Calculated properties

C<sub>16</sub>H<sub>17</sub>NO<sub>4</sub>SZn (P2<sub>1</sub>) / r²SCAN+rVV10 / N 2p electron count per atom (filled states): 3.6 / centre of gravity of the occupied N 2p states with respect to the top of the valence band: -4.65 eV / H 1s electron count per atom (filled states): 0.7 / centre of gravity of the occupied H 1s states with respect to the top of the valence band: -5.85 eV / Zn 3d electron count per atom (filled states): 9.9 / centre of gravity of the occupied Zn 3d states with respect to the top of the valence band: -4.91 eV